| Formula | System | Theory | Remark | Result |
|---|---|---|---|---|
| amorphous InGaZnO_x (In/Ga/Zn molar ratio 1/1/2) | Ga atom (bonded to 4 O at 1.81 to 1.89 Å), melt-quench model no. 4, without defects | LAK on r²SCAN geometries | such values missed their lab check; a learned potential made the glass | nuclear quadrupole coupling constant C_Q of ⁷¹Ga 20.4 MHz |
| gas-phase reaction Al(C2H5)3 → AlH(C2H5)2 + C2H4 | - | ωB97M-V//PBE0-D3(BJ) | this method missed its lab check on main-group barriers | activation enthalpy at 298 K (one step) 123.7 kJ/mol |
| amorphous Si3N4, surface groups: 4.3 NH2/nm² + 4.3 NH/nm² | Mo(CO)6 adsorbed on a full inhibitor layer of benzotriazole (bound by benzotriazole + NH2* → C6H4N3* + NH3; 3.4 per nm²), less one molecule per cell,, in-plane cell area 1.16 nm² | ωB97M-V//r²SCAN+rVV10 | not checked against measurements; one patch of a glass that a learned potential made; the slab has a lower form | adsorption energy for molecular (undissociated) adsorption, negative if favourable -0.78 eV |
| bare W(110) | reaction HfCl4 → HfCl3* + Cl* at a full inhibitor layer of pentanenitrile (bound by BuCN → C5H8N* + ½ H2; 2.7 per nm²), 1.48 nm² cell, gas at 10 Pa | transition-state theory on rev-vdW-DF2//r²SCAN+rVV10 | not checked against measurements; from a constrained structure, not a true saddle; the product can fall back, so it assumes a further step that takes 1 s; the top may be a constrained point on the way into the layer; with estimated vibrations | log10 of net reaction events per site per second at 150 °C, disregarding competing reactions -5.8; log10 of net reaction events per site per second at 250 °C, disregarding competing reactions -7.4; log10 of net reaction events per site per second at 350 °C, disregarding competing reactions -8.4 |
| the reaction cyclo[C(CH2)CHCHCHCH]* → cyclo[C(CH2)CCHCHCH]* + H* on Si-terminated PtSi(011) (axes b < a < c) | - | harmonic transition-state theory on RPBE//rev-vdW-DF2 | only an estimate, as no saddle converged | log₁₀ of the forward rate constant k_f (s⁻¹) at 200 °C 1.0; log₁₀ of the forward rate constant k_f (s⁻¹) at 300 °C 3.2; log₁₀ of the forward rate constant k_f (s⁻¹) at 400 °C 4.8; log10(k_rev/s⁻¹) at 300 °C, per site at unit coverages 4.6; log10 of the reactive sticking probability at 300 °C -1.4 |
| gaseous SF3Cl⁻ | doublet, anion of: chlorotrifluorosulfur | ωB97X-D3(BJ) | - | vibrational zero-point energy 0.206 eV; lowest harmonic frequency 90 cm^-1; largest harmonic wavenumber 681 cm^-1 |
| a-HfO2 with an OH site density of 6.7 sites/nm² | full inhibitor layer of (dimethylamino)trimethylsilane (bound by SiMe3(NMe2) + H* → SiC3H9* + C2H7N), lateral cell area 1.19 nm², 2.5 molecules per square nanometre | ωB97M-V//r²SCAN+rVV10 | r2SCAN+rVV10 missed its lab check on layers' densities and losses; one patch of a glass that a learned potential made; sensitive to the site | mean energy of reaction per molecule -0.96 eV; adsorption reaction energy of the weakest-bound molecule in the layer (negative = exothermic) -0.81 eV |
| AlClI2* → AlI2* + Cl* on Al/Sc-terminated Al3Sc(111) | - | rev-vdW-DF2 | - | Al-Cl bond length in the transition state (breaking bond) 3.13 Å; ν_imag of the transition state (magnitude, slab frozen) 63 cm^-1; Bader charge on the adsorbate in the transition state (net) -1.02 e; ZPE correction to E_a,fwd -0.02 eV |
| Si-Ge bond breaking by HF(aq) in SiGe modeled as a SiH(GeH3)(OH)-GeH3 cluster | associative pathway, 3 additional explicit waters, etchant concentration 1 mol/L | PBE0-D3(BJ)/SMD//B3LYP-D4 | this method missed its lab check; in ωB97M-V/SMD it lies below a neighboring minimum, so is no barrier from that side | Gibbs free energy of TS3 (2 H transfers) relative to the separated reactants at 25 °C 50.7 kJ/mol |
| reaction ZrF4(CO)(g) + e⁻ → ZrF4⁺(g) + CO(g) + 2e⁻ | - | B2GP-PLYP-D3(BJ)//ωB97X-D3(BJ) | not checked against measurements | 0 K thermochemical threshold energy 14.35 eV |
| monoclinic (P21/c) HfO2 with Si on 12.5% of the cation sites, with the dopants filling adjacent cation planes in turn, normal to the polar phase's b axis | stress-free, Hf28Si4O64 cell | r²SCAN+rVV10 | not checked against measurements; the monoclinic phase is strongly distorted | shortest lattice parameter of the pseudocubic cell 4.996 Å; median of the three pseudocubic lattice parameters 5.065 Å; longest cell edge in the pseudocubic setting 5.334 Å |
| zircon-type HfSiO4 | substitutional nitrogen on the oxygen site (N_O), charge +2, spin 1/2, about C1 symmetry, nucleus: N with 1 O at 1.41 Å, 1 Si at 1.84 Å and 1 Hf at 2.19 Å, part of the defect and with the most spin | r²SCAN on HSE06 geometries | a lower, rearranged state exists | ¹⁴N NQCC -6.54 MHz; Voronoi spin population of the atom 0.777 electrons |
| gaseous CH2NH2 | name: aminomethyl radical | CCSD(T)//ωB97X-D3(BJ) | not checked against measurements | vertical ionization energy 6.91 eV |
| amorphous InGaZnO4 (cooled at 3 K/ps) | Zn atom (neighbours O at 1.95, 1.98, 1.98 and 1.99 Å; H at 1.94 Å; nearest metal Ga at 2.95 Å; 1.94 Å from the defect) at interstitial H (charge 0; as H on metal; nearest metals Zn at 1.8 Å, Zn at 1.9 Å, Ga at 2.5 Å, Zn at 2.8 Å and Ga at 3.2 Å) | HSE06 on r²SCAN geometries | a learned potential made the glass; the structure isn't a minimum in HSE06; the isotropic part lacks core polarization; this form is never the stable one in HSE06 | Fermi contact term a_iso for ⁶⁷Zn -27.1 MHz; smallest-magnitude ⁶⁷Zn A-tensor principal component -15.2 MHz; ⁶⁷Zn hyperfine coupling A_yy (intermediate-magnitude principal value) -30.1 MHz; principal ⁶⁷Zn hyperfine coupling constant of largest magnitude -36.0 MHz |
| reaction Ir(C2H4)2(acac)(g) + 1/2 chd(g) → Ir(s) + Hacac(g) + 1/2 C6H6(g) + 2 C2H4(g) | Hacac: acetylacetone (enol), acac: acetylacetonate, chd: 1,3-cyclohexadiene | ωB97M(2) with measured sublimation enthalpies | the same calculation in ωB97M-V missed its lab check | ΔH_rxn(298 K) 0.08 eV |
| Cu in place of one Si atom in the top plane of the Si-terminated Mo3Si(110) surface | - | BEEF-vdW on rescaled rev-vdW-DF2 geometries | the same calculation in rev-vdW-DF2 missed its lab check on pure metals | Cu_Si defect formation energy with chemical potentials from solid Cu and solid Si 1.66 eV; E_seg (vs. equivalent site 3.2 Å deep, negative when this site is preferred) 0.17 eV |
| Si | yttrium interstitial defect (Y_i), total magnetic moment 2 μB for q = +1 and 3 μB for q = 0 | DFT-r2SCAN | the spin is unsure; this method missed its lab check | (0/1+) defect level above the top of the valence band 0.61 eV; (0/1+) defect level below the bottom of the conduction band 0.16 eV |
| organosilicate glass (SiCOH) with 25% of its bridges as Si-CH2-Si (Si32C16O48H32 model) | reaction Si-C + NH3 → Si-NH2 + H-C of one molecule with one Si-C bond, product configuration for a single 1.86 Å bond chosen for a low saddle-point energy, initial neighbours 2 O and 2 C for the attacked Si, 2 H and 2 Si for the leaving C, angles to the bond at the latter 105°, 106° and 126° | r²SCAN+rVV10 | the glass is a bond-switching model | net Bader charge of the silicon atom under attack 3.12 e; Bader charge of the leaving carbon -0.72 e; Bader charge of the molecule-derived N -1.65 e; Bader charge q(H) of the transferred atom 0.04 e |
| ZnO (zinc oxide) | substitutional silicon on the zinc site neighboring a zinc-site vacancy (Si_Zn–V_Zn), charge +1, spin 1/2, about C1 symmetry, nucleus: Si with 4 O at 1.62 to 1.67 Å, part of the defect, 5.28 Å from the atom with the most spin | PBEsol on HSE06 geometries | the isotropic part lacks core polarization | isotropic part of the ²⁹Si hyperfine tensor 0.17 MHz; anisotropic part b of the silicon-29 hyperfine interaction (where A∥ = a + 2b) -0.06 MHz |
| single gas-phase pair of neutral Pt and Hg atoms | best candidate found for the electronic ground state | scalar-relativistic r²SCAN | - | highest occupied orbital eigenvalue ε_H at 1 Å -6.61 eV; highest occupied orbital eigenvalue ε_H at 1.1 Å -5.84 eV; highest occupied orbital eigenvalue ε_H at 1.2 Å -5.86 eV; highest occupied orbital eigenvalue ε_H at 1.3 Å -4.85 eV; highest occupied orbital eigenvalue ε_H at 1.4 Å -4.98 eV; highest occupied orbital eigenvalue ε_H at 1.5 Å -5.15 eV |
| surface decomposition of SiBrCl2* to SiBrCl* + Cl* on the Si termination of TiSi2(111) in the C54 phase | - | r²SCAN+rVV10//rev-vdW-DF2 | not checked against measurements | reaction energy E_rxn, non-interacting separate adsorbates 0.08 eV |
| decomposition of surface-bound N(CH3)2 to surface-bound CH3NCH2 and hydrogen adatom on Mo(110) | - | r²SCAN+rVV10//rev-vdW-DF2 | the same calculation in rev-vdW-DF2 missed its lab check | barrier height from the adsorbed reactant to the transition state 0.65 eV |
| bare Ru(0001) | reaction Ru(chd)(CO)3 → Ru(chd)(CO)2* + CO* (Ru(chd)(CO)3 = tricarbonyl(1,3-cyclohexadiene)ruthenium) at a full inhibitor layer of aniline (bound by aniline → C6H6N* + ½ H2; 1.9 per nm²), less one molecule per cell,, 1.57 nm² cell, gas at 10 Pa | transition-state theory on optB88-vdW//r²SCAN+rVV10 | not checked against measurements; with estimated vibrations | Arrhenius activation energy at 250 °C, relative to the adsorbed state 0.09 eV; log10(k/s⁻¹) from the adsorbed state at 250 °C 12.2; log10 k_r (reverse reaction, k_r in s⁻¹) at 250 °C 6.8; log10 γ (γ = reaction probability per collision) at 250 °C 0.0 |
| gas-phase dissociation ZnMe(nBu)⁺ → ZnMe⁺ + nBu | - | ωB97M-V//ωB97X-D3(BJ) | not checked against measurements | dissociation energy at 0 K 1.88 eV |